Calculated properties

compound & space group & case & method & remark & highest phonon wavenumber at q = 0 (without LO–TO splitting) [cm^-1] \\
\hline
tetragonal Bi2LaO4Cl & P4/mmm & [110], [001] shear strain component = +2.25% & PBEsol+D3(BJ) & without LO-TO splitting & 525 \\
trigonal Al3PAs2 & P3m1 & - & PBE+D3(BJ) & without LO-TO splitting & 435 \\
WAl2 & Fm-3m & - & EAM (force field) & without LO-TO splitting & 189 \\
cubic MgMo & Pm-3m & at the lattice parameters of TiMg & MACE-MPA-0 (machine-learned potential) & without LO-TO splitting & 212 \\
tetragonal TiZrN2 & P4/mmm & -2.4% biaxial strain in (001), no Poisson relaxation & PET-OMAD-S (machine-learned potential) & without LO-TO splitting & 648 \\
cubic RuGe & Pm-3m & - & DFT-PBEsol & without LO-TO splitting & 168 \\
cubic perovskite lead metastannate & - & at the lattice parameters of CaSnO3 & DFT-PBEsol & without LO-TO splitting & 735 \\
Na2O & Pn-3m & on the lattice of Ag2O & DFT-PBEsol & without LO-TO splitting & 593 \\